Relaxed structures from a DFT study of a regular Si-N bond near the interface of nitrided SiO2 on Si(001)

They can include metastable forms and reference structures, such as a clean host or a free molecule. Learned potentials proposed many of the starting structures, and made any amorphous part.

A reaction's end (H8N10O79Si169), relaxed in HSE06:
266
Lattice="12.1738 0 0 0 12.1738 0 0.1774 0.0424 29.7856" pbc="T T T"
O 0.733 5.76 0.162
O 4.873 9.836 0.191
O 7.213 2.596 0.345
Si 10.699 11.734 0.348
Si 1.61 0.299 0.381
Si 8.761 3.051 0.583
Si 4.018 5.379 0.581
Si 10.763 7.885 0.616
Si 6.364 10.364 0.632
Si 5.779 1.917 0.688
O 1.277 3.407 0.676
Si 3.421 9.277 0.731
Si 8.491 6.996 0.754
Si 0.066 6.342 1.58
Si 9.791 1.262 1.755
Si 1.406 2.205 1.776
Si 10.941 9.883 1.821
Si 4.852 3.665 1.924
Si 8.609 4.965 1.909
Si 3.751 7.292 1.893
Si 7.348 8.644 1.923
Si 6.1 0.037 2.02
Si 2.419 10.937 1.97
Si 11.639 1.841 3.122
Si 10.558 5.443 3.106
Si 1.835 6.759 3.139
Si 8.025 0.615 3.231
Si 6.735 4.324 3.214
Si 3.078 2.969 3.269
Si 5.554 7.918 3.255
Si 9.167 9.288 3.256
Si 0.596 10.304 3.254
Si 4.235 11.643 3.311
Si 0.035 0.024 4.54
Si 7.377 2.474 4.543
Si 11.055 3.651 4.535
Si 2.428 4.886 4.496
Si 9.856 7.33 4.452
Si 6.145 6.106 4.611
Si 1.251 8.51 4.596
Si 4.896 9.761 4.576
Si 3.699 1.245 4.702
Si 8.579 11.028 4.67
Si 9.205 3.08 5.896
Si 0.662 4.279 5.921
Si 4.267 5.489 5.888
Si 8.026 6.723 5.871
Si 11.601 7.918 5.924
Si 3.087 9.135 5.934
Si 6.722 10.379 5.943
Si 1.834 0.621 5.962
Si 5.574 1.861 5.956
Si 10.431 11.611 5.967
Si 6.143 0.023 7.308
Si 9.806 1.269 7.286
Si 1.262 2.471 7.298
Si 4.916 3.692 7.279
Si 8.599 4.909 7.263
Si 0.046 6.102 7.282
Si 3.692 7.302 7.28
Si 7.374 8.532 7.253
Si 11.021 9.751 7.288
Si 2.472 10.958 7.288
Si 7.987 0.628 8.634
Si 3.095 3.073 8.648
Si 6.751 4.315 8.622
Si 10.405 5.514 8.645
Si 1.871 6.705 8.649
Si 5.54 7.913 8.616
Si 9.184 9.145 8.628
Si 4.302 11.581 8.635
Si 11.618 1.872 8.655
Si 0.671 10.334 8.655
Si 3.696 1.235 9.98
Si 7.375 2.47 9.955
Si 11.029 3.707 10.001
Si 2.509 4.904 10.027
Si 6.15 6.123 10.021
Si 9.784 7.332 10.013
Si 1.261 8.51 10.031
Si 4.897 9.735 9.975
Si 8.578 10.963 9.982
Si 0.065 12.186 9.967
Si 1.882 0.599 11.34
Si 5.541 1.858 11.289
Si 9.194 3.101 11.319
Si 6.729 10.345 11.307
Si 10.424 11.564 11.31
Si 0.68 4.288 11.373
Si 4.329 5.546 11.407
Si 7.971 6.723 11.395
Si 11.598 7.925 11.392
Si 3.088 9.119 11.383
Si 9.842 1.253 12.591
Si 6.096 12.181 12.611
Si 1.325 2.437 12.681
Si 5.011 3.683 12.671
Si 8.595 4.881 12.748
Si 12.214 6.094 12.748
Si 7.313 8.557 12.725
Si 10.991 9.773 12.733
Si 2.425 10.936 12.724
Si 3.707 7.359 12.835
Si 7.967 0.675 13.834
Si 11.67 1.773 13.989
Si 3.206 3.044 13.978
Si 9.129 9.21 14.049
Si 4.286 11.538 13.999
Si 6.782 4.28 14.125
Si 10.425 5.423 14.13
Si 1.819 6.726 14.146
Si 5.56 7.985 14.21
Si 0.613 10.331 14.158
Si 3.779 1.207 15.318
Si 7.429 2.376 15.342
Si 2.567 4.828 15.333
Si 9.749 7.352 15.344
Si 8.523 11.145 15.283
Si 11.109 3.507 15.448
Si 6.169 6.07 15.535
Si 12.189 12.189 15.489
Si 1.161 8.52 15.59
Si 4.947 9.893 15.556
Si 5.756 1.306 16.579
Si 9.396 2.388 16.645
Si 1.904 0.829 16.666
Si 1.002 3.776 16.686
H 11.341 5.531 16.706
Si 4.161 5.82 16.746
H 10.822 9.653 16.745
Si 6.613 11.262 16.664
Si 10.118 12.169 16.672
Si 7.91 7.057 16.766
Si 11.298 8.246 16.843
Si 3.163 8.889 16.81
O 3.691 7.359 17.005
O 7.236 8.566 17.035
O 1.458 2.303 17.224
H 9.816 5.594 17.264
N 10.783 5.52 17.545
H 5.558 1.867 17.941
O 2.367 12.081 17.938
H 10.873 4.609 17.971
O 0.994 4.713 18.012
O 9.088 3.201 18.091
N 9.951 11.384 18.24
O 4.158 5.181 18.251
N 7.168 10.891 18.337
O 0.391 10.5 18.383
Si 7.001 9.2 18.526
N 2.96 9.457 18.457
Si 1.936 10.786 18.811
O 5.524 8.832 19.004
Si 8.341 6.813 19.131
Si 8.467 11.729 19.088
Si 11.114 7.496 19.163
Si 11.176 10.603 19.213
O 8.189 1.153 19.302
Si 8.404 2.751 19.499
Si 0.844 5.261 19.519
O 0.388 6.823 19.542
O 8.065 8.405 19.465
O 7.045 5.978 19.598
Si 4.049 8.767 19.623
O 6.937 3.393 19.808
Si 3.783 5.615 19.777
N 9.841 6.342 19.843
O 3.76 7.219 19.976
N 10.94 9.046 20.04
O 11.81 4.449 20.236
O 2.303 5.092 20.197
O 1.964 11.077 20.398
O 11.328 11.732 20.386
Si 6.522 4.784 20.542
O 8.746 11.202 20.599
O 4.921 4.906 20.691
N 9.381 3.359 20.813
Si 10.32 4.892 20.755
O 4.017 9.652 20.984
Si 10.075 11.708 21.413
Si 2.889 10.613 21.64
Si 10.706 9.044 21.771
O 7.322 5.006 21.937
O 9.828 0.939 22.068
Si 9.297 2.429 22.31
O 10.5 5.362 22.308
O 9.401 8.23 22.256
O 3.45 11.967 22.314
O 10.457 10.526 22.415
O 12.009 8.504 22.574
O 2.121 9.748 22.753
O 7.834 2.241 23.027
O 5.823 0.529 23.081
O 10.36 3.02 23.358
Si 7.047 5.653 23.392
O 5.452 5.533 23.483
Si 4.291 0.333 23.569
O 0.42 4.426 23.645
Si 10.988 4.483 23.579
O 7.432 7.216 23.551
Si 0.909 9.136 23.606
Si 8.728 8.184 23.733
Si 6.97 1.24 23.982
O 2.899 5.252 24.013
O 3.835 1.779 24.174
O 8.36 9.656 24.329
O 7.804 4.782 24.529
O 7.894 0.08 24.574
Si 4.372 5.44 24.646
O 1.384 7.939 24.581
O 0.337 10.298 24.561
Si 1.579 4.657 24.733
H 9.657 7.551 24.662
O 4.158 11.406 24.749
O 10.374 5.021 24.967
O 10.259 11.454 25.1
O 6.172 1.97 25.229
Si 8.705 11.005 25.169
Si 4.618 2.47 25.445
O 4.657 4.091 25.496
O 4.523 6.798 25.508
O 1.889 3.319 25.573
Si 8.958 4.638 25.662
Si 11.633 10.921 25.747
O 1.113 5.684 25.864
O 5.344 9.401 25.91
Si 0.877 7.251 25.955
O 11.481 7.43 26.243
Si 4.351 10.67 26.156
O 9.026 3.146 26.283
Si 5.246 7.875 26.477
O 0.318 12.052 26.507
O 2.972 10.03 26.73
O 8.342 10.785 26.727
O 6.716 7.378 26.844
N 3.775 2.064 26.916
O 8.667 5.651 26.862
O 11.237 9.87 26.899
Si 2.288 2.941 27.096
O 1.667 7.827 27.224
O 9.199 8.188 27.263
Si 10.795 8.397 27.332
O 4.84 11.766 27.26
O 10.794 1.517 27.5
Si 8.127 7.011 27.51
Si 9.385 2.278 27.611
O 1.153 2.014 27.729
Si 2.849 8.761 27.738
Si 12.231 0.853 27.774
H 7.264 1.354 27.813
O 4.263 7.96 27.762
N 8.229 1.059 27.884
Si 4.206 0.864 28.064
O 2.324 4.239 28.087
Si 8.44 11.56 28.145
O 11.318 8.097 28.816
O 9.527 3.32 28.861
O 9.864 11.345 28.911
O 2.947 0.44 28.993
O 5.343 1.49 29.029
O 7.942 6.792 29.084
O 7.307 10.859 29.061
H 5.094 5.623 29.201
O 2.562 9.196 29.252
N 0.208 0.123 29.359
Si 2.076 4.693 29.639

A reaction's end (H8N10O79Si169), relaxed in HSE06:
266
Lattice="12.1738 0 0 0 12.1738 0 0.1774 0.0424 29.7856" pbc="T T T"
O 0.727 5.757 0.152
O 4.851 9.824 0.2
O 7.205 2.584 0.322
Si 10.69 11.699 0.342
Si 1.587 0.285 0.369
Si 8.759 3.019 0.563
Si 4.003 5.369 0.569
Si 10.745 7.871 0.595
Si 6.353 10.329 0.628
Si 5.774 1.905 0.674
O 1.248 3.406 0.683
Si 8.474 6.989 0.744
Si 3.4 9.268 0.741
Si 0.058 6.343 1.567
Si 9.786 1.241 1.745
Si 1.391 2.194 1.77
Si 10.942 9.864 1.816
Si 4.849 3.659 1.91
Si 8.61 4.95 1.88
Si 3.742 7.281 1.891
Si 7.341 8.63 1.933
Si 6.104 0.025 1.999
Si 2.409 10.939 1.971
Si 11.629 1.837 3.116
Si 10.55 5.446 3.091
Si 1.824 6.763 3.134
Si 8.02 0.615 3.223
Si 6.736 4.328 3.196
Si 3.072 2.97 3.256
Si 5.544 7.919 3.258
Si 9.164 9.289 3.254
Si 0.59 10.306 3.255
Si 4.236 11.65 3.298
Si 9.86 7.336 4.447
Si 0.032 0.031 4.54
Si 7.38 2.485 4.53
Si 11.056 3.659 4.522
Si 2.429 4.892 4.486
Si 6.154 6.113 4.602
Si 1.255 8.518 4.597
Si 4.898 9.775 4.573
Si 3.705 1.255 4.692
Si 8.583 11.037 4.666
Si 5.577 1.884 5.947
Si 9.208 3.099 5.885
Si 0.661 4.297 5.912
Si 4.273 5.511 5.875
Si 8.032 6.742 5.867
Si 11.602 7.937 5.923
Si 3.09 9.157 5.933
Si 6.726 10.402 5.941
Si 1.836 0.641 5.954
Si 10.428 11.632 5.969
Si 7.388 8.559 7.249
Si 6.154 0.055 7.305
Si 9.809 1.297 7.285
Si 1.267 2.496 7.289
Si 4.93 3.724 7.266
Si 8.615 4.932 7.256
Si 0.056 6.125 7.278
Si 3.707 7.327 7.274
Si 11.028 9.775 7.289
Si 2.478 10.986 7.285
Si 7.992 0.672 8.643
Si 3.105 3.123 8.626
Si 6.77 4.344 8.612
Si 10.417 5.548 8.646
Si 1.882 6.742 8.641
Si 5.557 7.946 8.608
Si 9.191 9.183 8.636
Si 4.309 11.623 8.628
Si 11.621 1.909 8.652
Si 0.676 10.374 8.656
Si 0.075 0.06 9.969
Si 3.715 1.299 9.956
Si 7.391 2.52 9.973
Si 11.041 3.745 10.006
Si 2.523 4.946 10.02
Si 6.184 6.156 10.005
Si 9.8 7.371 10.017
Si 1.277 8.552 10.024
Si 4.921 9.778 9.961
Si 8.594 11.012 9.99
Si 1.903 0.696 11.311
Si 5.545 1.908 11.294
Si 9.212 3.162 11.344
Si 6.74 10.398 11.311
Si 10.435 11.629 11.326
Si 0.691 4.343 11.374
Si 4.364 5.58 11.377
Si 7.991 6.761 11.401
Si 11.614 7.981 11.393
Si 3.114 9.171 11.36
Si 6.115 0.066 12.621
Si 9.864 1.321 12.625
Si 1.336 2.509 12.699
Si 5.014 3.732 12.68
Si 7.333 8.604 12.719
Si 11.019 9.836 12.737
Si 2.491 11.041 12.65
Si 8.619 4.944 12.789
Si 12.222 6.149 12.75
Si 3.759 7.395 12.783
Si 7.978 0.742 13.853
Si 11.678 1.897 14.037
Si 3.21 3.115 14.01
Si 9.14 9.27 14.05
Si 4.309 11.597 14.01
Si 6.789 4.304 14.134
Si 1.885 6.757 14.073
Si 0.695 10.495 14.059
Si 10.443 5.534 14.189
Si 5.581 8.017 14.197
Si 3.809 1.272 15.335
Si 8.545 11.203 15.281
Si 7.441 2.421 15.391
Si 2.527 4.891 15.375
Si 9.802 7.472 15.402
Si 1.375 8.671 15.359
Si 12.235 0.115 15.491
Si 11.068 3.63 15.519
Si 6.158 6.092 15.519
Si 5.004 9.933 15.548
H 11.102 10.02 16.346
Si 11.56 8.615 16.532
Si 10.142 0.066 16.648
Si 5.784 1.31 16.614
Si 1.941 0.932 16.693
Si 9.407 2.437 16.709
Si 0.922 3.865 16.747
Si 6.658 11.254 16.69
Si 4.145 5.85 16.771
Si 7.896 7.006 16.8
Si 3.236 8.945 16.792
O 3.704 7.4 17.026
O 7.224 8.515 17.064
O 1.458 2.401 17.254
H 10.059 6.633 17.502
H 11.451 5.807 17.731
O 2.464 12.173 17.945
H 5.568 1.863 17.976
O 0.754 4.768 18.087
O 9.134 3.121 18.206
N 10.807 6.464 18.157
N 9.966 11.426 18.206
O 4.059 5.169 18.255
O 0.438 10.706 18.337
N 2.943 9.483 18.441
N 7.199 10.814 18.353
Si 6.985 9.127 18.561
Si 11.665 7.875 18.753
Si 1.994 10.873 18.792
O 5.478 8.82 18.991
Si 8.48 11.678 19.092
H 10.004 5.877 19.207
Si 8.034 6.612 19.198
Si 11.223 10.728 19.166
O 8.118 1.071 19.344
O 0.65 6.986 19.508
O 7.976 8.244 19.513
Si 8.398 2.657 19.585
Si 0.761 5.346 19.608
O 6.589 6.003 19.598
Si 4.009 8.724 19.617
O 6.949 3.374 19.81
Si 3.705 5.557 19.802
N 11.08 9.086 19.885
N 9.237 5.705 19.953
O 3.722 7.172 19.99
O 2.22 5.037 20.223
O 11.682 4.671 20.377
O 1.979 11.101 20.389
O 11.318 11.81 20.387
Si 6.37 4.704 20.541
O 8.806 11.097 20.577
O 4.758 4.716 20.72
Si 10.119 4.663 20.931
N 9.394 3.056 20.959
O 3.987 9.614 20.975
Si 10.102 11.603 21.439
Si 10.826 8.93 21.631
Si 2.887 10.603 21.633
O 7.218 4.912 21.909
O 9.501 8.136 22.103
O 9.765 0.684 22.312
O 10.595 10.381 22.328
O 3.454 11.953 22.304
Si 9.32 2.212 22.47
O 10.287 5.176 22.471
O 12.114 8.378 22.452
O 2.118 9.753 22.752
O 5.808 0.49 23.109
O 7.859 2.142 23.192
Si 7.049 5.606 23.359
O 10.43 2.825 23.468
O 5.453 5.602 23.507
O 7.542 7.142 23.451
Si 4.27 0.311 23.575
Si 8.849 8.094 23.603
Si 0.915 9.067 23.559
Si 10.937 4.339 23.694
O 0.372 4.419 23.683
O 2.895 5.196 23.985
Si 6.941 1.135 24.073
O 3.818 1.761 24.17
O 8.463 9.547 24.257
O 7.779 4.726 24.509
H 9.809 7.463 24.504
O 0.278 10.197 24.513
Si 4.357 5.419 24.643
O 1.399 7.891 24.555
O 7.795 12.09 24.644
Si 1.575 4.627 24.728
O 4.112 11.387 24.754
O 10.339 4.859 25.095
O 10.239 11.41 25.069
Si 8.71 10.882 25.159
O 6.13 1.875 25.301
Si 4.593 2.438 25.454
O 4.672 4.058 25.466
O 4.448 6.761 25.544
O 1.874 3.284 25.562
Si 8.869 4.532 25.698
Si 11.608 10.851 25.709
O 1.177 5.66 25.879
Si 0.898 7.221 25.941
O 5.301 9.371 25.901
O 11.495 7.36 26.212
Si 4.323 10.651 26.159
O 8.892 3.03 26.294
Si 5.201 7.847 26.482
O 0.303 11.97 26.482
O 2.945 10.028 26.748
O 8.381 10.645 26.726
O 6.673 7.344 26.827
N 3.744 2.042 26.917
O 8.54 5.534 26.898
O 11.195 9.798 26.854
Si 2.25 2.904 27.089
O 1.645 7.832 27.219
O 9.19 8.063 27.171
Si 10.774 8.318 27.286
O 4.826 11.746 27.26
O 10.755 1.426 27.448
Si 8.077 6.948 27.492
Si 9.339 2.174 27.601
Si 12.203 0.787 27.738
O 1.106 1.967 27.69
H 7.234 1.223 27.788
O 4.238 7.958 27.78
Si 2.823 8.758 27.752
N 8.201 0.943 27.887
Si 4.189 0.845 28.06
O 2.286 4.194 28.087
Si 8.439 11.448 28.132
O 9.527 3.229 28.835
O 11.274 8.055 28.786
O 9.858 11.269 28.918
O 2.926 0.425 28.985
O 5.324 1.475 29.023
O 7.299 10.75 29.038
O 7.91 6.811 29.078
H 5.073 5.622 29.187
N 0.191 0.089 29.339
O 2.531 9.186 29.267
Si 2.057 4.677 29.632
